Calculated properties

layered perovskite Sr2RuO4 in I4/mmm, (001) surface, 19.0 Å film / v2-sregTM / density of states within about 0.2 eV of the Fermi level 0.520 states/eV per atom